Simulation summary

According to r2SCAN+rVV10, initially bare rutile TiO2(110), after replacing 2.6 O per nm² by 2 Br each (1.15 nm² cell) (remark: a rebuilt layer, which a real surface needn't reach; from a provisional projection; sensitive to the slab's thickness) has a mean ICOHP of the intact Ti–O back bonds before modification, for surface Ti bonded to 1 Br of the added atoms of -4.12 eV and a post-modification mean ICOHP of surviving back bonds to O at surface Ti bonded to 1 added Br of -4.15 eV.

At the r2SCAN+rVV10 level, HfO2 (amorphous, initially bare) after 2-for-1 substitution of F for O at 0.8 O sites per square nanometer (in-plane supercell area: 1.20 nm2) (remark: from a provisional projection; one patch of a glass that a learned potential made) shows a mean ICOHP of the intact Hf–O back bonds before modification, for surface Hf bonded to 1 F of the added atoms of -4.65 eV and a post-modification mean ICOHP of surviving back bonds to O at surface Hf bonded to 1 added F of -4.74 eV.

At the r2SCAN+rVV10 level, α-quartz SiO2(0001) with 9.7 geminal silanols per nm², after replacing 0.7 OH per nm² by Cl (1.44 nm² cell) (remark: from a provisional projection) shows a mean ICOHP of the intact Si–O back bonds before modification, for surface Si bonded to 1 Cl of the added atoms of -8.92 eV and a post-modification mean ICOHP of surviving back bonds to O at surface Si bonded to 1 added Cl of -8.89 eV.